formula & space group & theory & remark & formation energy from the elements [eV/atom] \\
\hline
GeTiO₄ & P2₁/c & WC & doubtful: it includes the strain energy of another functional's geometry & -2.38 \\
aluminium monoselenide & R3m & rev-vdW-DF2 & - & -0.77 \\
Ti₃Nb₃Al₂C₄ & P3̄m1 & DFT-HSE06 & - & -0.83 \\
Sc4Zn3Al & R-3m & DFT (LDA) & doubtful: it includes the strain energy of another functional's geometry & -0.42 \\